Calculated properties

We ran DFT-r2SCAN on RhPt6Sb (space group P4/mmm) and found that its maximum spin moment within an atomic sphere is 1.19 μ_B. We ran DFT-r2SCAN on Ni3Cu (space group I4/mmm) and found that its 450 nm reflectance is 64 %, its 550 nm reflectance is 67 %, its 633 nm reflectance is 70 % and its 650 nm reflectance is 71 %. When Pd5Pt7 (space group C2/m) is calculated with DFT-r2SCAN, the Pd 4d contribution to N(EF) in states per eV per Pd atom is 1.21 and the Pt 5d contribution to N(EF) in states per eV per Pt atom is 1.40. When HfZr14Ta (space group Amm2) is calculated with DFT-r2SCAN, the mean atomic volume is 23.0 Å³ per atom. We ran DFT-r2SCAN on Ca6Ge2O (space group Fm-3m) and found that its m*_DOS (electrons) is 0.40 m0, its effective density of states in the conduction band at 300 K is 6.4e+18 per cm³, its gap to the next-higher conduction band is 0.00 eV, its hole eff. mass is 1.6 m0, its hole DOS mass mdh is 6.1 m0 and its effective density of states at the valence band edge at 300 K is 3.8e+20 per cm³. We ran DFT-r2SCAN on TaFe4Sn (space group F-43m) and found that its Im ε_inter at ħω = 0.5 eV is 48, its Im ε_inter at ħω = 0.75 eV is 44, its Im ε_inter at ħω = 1 eV is 59, its Im ε_inter at ħω = 1.25 eV is 51, its Im ε_inter at ħω = 1.5 eV is 40 and its Im ε_inter at ħω = 2 eV is 28. We ran DFT-r2SCAN on ZrRhPd2 (space group P4/mmm) and found that its Im ε_inter at ħω = 0.5 eV is 17, its Im ε_inter at ħω = 0.75 eV is 20, its Im ε_inter at ħω = 1 eV is 17, its Im ε_inter at ħω = 1.25 eV is 12, its Im ε_inter at ħω = 1.5 eV is 14 and its Im ε_inter at ħω = 2 eV is 33. We ran r²SCAN+rVV10 shifted to the HSE06 gap on C5H6Br2N2 (space group Cmce) and found that its index of refraction along a at a wavelength of 589 nm is 1.58, its refractive index n along [010] at λ = 589 nm is 2.08 and its real part of the refractive index for E ∥ c at 589 nm is 1.95. We ran r²SCAN+U+rVV10 on TlAg2MnBr6 (space group R3) and found that its plasma energy ħω_p is 0.98 eV, its rms band velocity at the Fermi level is 1.43 ×10⁵ m/s, its product of resistivity and mean free path is 77.7 ×10⁻¹⁶ Ω m², its lowest Drude plasma frequency is 0.91 eV, its largest intraband plasma frequency is 1.12 eV and its ρλ along the most favorable axis is 60.8 ×10⁻¹⁶ Ω m². We ran r²SCAN+U+rVV10 on SrMn2Cl6 (space group P-31m) and found that its me* is 4.60 m0. We ran DFT-r2SCAN on Fe2Co (space group Cmmm) and found that its DOS at EF is 0.37 per eV per atom. When MgPtAl2 (space group Cmcm) is calculated with DFT-r2SCAN, the modulus of rigidity (G) is 47.3 GPa, the Young's modulus of elasticity is 124 GPa, the ν is 0.31, the volumetric mass density is 6.61 g/cm^3, the B is 105 GPa and the universal elastic anisotropy index is 0.54. When IO3 (space group P-1) is calculated with r²SCAN+rVV10, the number of 5p electrons per iodine atom in filled states is 1.8, the I 5p-band center vs. VBM (occupied states) is -5.44 eV, the number of 2p electrons per oxygen atom in filled states is 4.8 and the O 2p-band center vs. VBM (occupied states) is -2.15 eV. We ran DFT-r2SCAN on Sc5MgAl4 (space group P4/mmm) and found that its dNN(Sc–Al) is 2.92 Å and its dNN(Sc–Mg) is 3.07 Å. We ran DFT-r2SCAN on CaMg2In9 (space group P4/mmm) and found that its DOS at EF is 0.42 per eV per atom. We ran DFT-r2SCAN on GdYCu2O2Te2 (space group P4mm) and found that its EFG Vzz (Gd) is 15.4 ×10²¹ V/m², its asymmetry parameter η of the Gd EFG tensor is 0.00, its modulus of the gadolinium nuclear quadrupole coupling e²Qq/h is 474 MHz, its frequency of the uppermost Gd NQR line is 237 MHz, its EFG Vzz (Y) is 9.24 ×10²¹ V/m² and its asymmetry parameter η of the Y EFG tensor is 0.00.